compound  symmetry  case  method  remark  theoretical band gap [eV]  lab value
CoPt  -  (10-10) film, about 9 Å thick, with Ni for the outermost Pt  HSE06  -  0.0  -
In5P4Sb  -  (010) film, about 11 Å thick ({110} on the underlying cubic axes), with As for the outermost P  HSEsol  -  0.9  -
ordered Mg₀.₂₅Zn₀.₇₅Ge₀.₅Si₀.₅O₃  P1  -  HSE06@PBE  -  4.9  -
Mg₄HgSn₃S₆Te₂  I4mm  -  PBEsol  -  0.0  -
NiTeS₂  R3̄m  -  HSE06  -  0.0  -
Ni₂YbAsP  Fmm2  -  HISS  -  0.0  -
(010)-oriented ordered Sn₀.₅Ge₀.₅Te surface  Cm  8.6 Å thick  HISS  -  0.9  -
cobalt chromium sulfide (Co₂CrS₄)  P4̄2m  -  LDA  -  0.0  -
NiBi2  Pa-3  (110) surface, 4.6 Å film  HSE06  doubtful  0.3  -
Pt₈Al intermetallic  -  (100) slab, ~8 Å thick ({110} of the parent cubic lattice)  HSE06  -  0.0  -
Rb2MgClBr3  Immm  (100) surface, 10.0 Å film  r²SCAN+D3(BJ)  -  4.3  -
Au₆Zn₈Ga intermetallic  R3̄  (101̄1)-oriented surface, 11.9 Å thick  GAM  -  0.0  -
chromium manganese iridium silicide (CrMnIrSi)  F4̄3m  -  vdW-DF-cx  doubtful  0.0  -
CdKFBrCl  Pm  -  HSE06  -  4.6  -
(112̄0)-oriented ZnCaAsH surface  R3̄m  6.1 Å thick  HSE06  -  1.6  -
AlB2  P6/mmm  (11-20) surface, 7.5 Å film  HSE06  -  0.0  -
Hf₂Ni₂GaBi intermetallic  I4̄2d  (100)-oriented surface, 8.5 Å thick  r2SCAN  doubtful: the gap is so narrow that the bands may be crossed or inverted  0.0  -
indium gold cobalt antimonide (In₂AuCoSb₂)  -  (112̄0) slab, about 9 Å thick, orientation given in the ordered crystal's axes, with silver in place of the outermost indium  r2SCAN  -  0.0  -
Fe₂Y₃B₂N₃  I4/mmm  -  LDA  -  0.0  -
SnSi₂Ge₃  C2/m  -  SCAN+rVV10  doubtful: the gap is so narrow that the bands may be crossed or inverted  0.0  -
BaAuGa  P213  (001) surface, 10.4 Å film  HSE06  -  0.0  -
MgZrCo intermetallic  Cmcm  (001)-oriented surface, 11.9 Å thick  HSE06  -  0.0  -
Sr₂Pd₂Ga intermetallic  -  (100) slab, about 10 Å thick, orientation given in the ordered crystal's axes, with barium in place of the outermost strontium  HSE06  -  0.0  -
platinum palladium germanide (PtPd₂Ge₄)  R3̄m  (112̄0)-oriented surface, 5.9 Å thick  PBEsol  -  0.0  -
yttrium scandium antimonide (YSc₂Sb₃)  I4/mmm  (100)-oriented surface, 8.4 Å thick  HSE06  -  0.0  -
indium iron cobalt nitride (InFe₂Co₉N₃)  P3̄m1  -  r2SCAN  -  0.0  -
TaV5N10  Cm  -  r2SCAN  -  0.5  -
CoNi₃Al₃ intermetallic  Imm2  -  rMS-RPBEl  -  0.0  -
calcium magnesium oxide (Ca₂MgO₃)  Immm  (001)-oriented surface, 4.9 Å thick  rMS-RPBEl  -  1.6  -
S  P3221  -  evGW0@r²SCAN  -  3.7  S (Fddd): band gap 2.5 eV
(110)-oriented Heusler AlRh₂Mn surface  -  6.3 Å thick  PBEsol  -  0.0  -
platinum palladium nickel silicide (Pt₃PdNi₂Si₆)  Pmm2  -  HSE06  -  0.0  -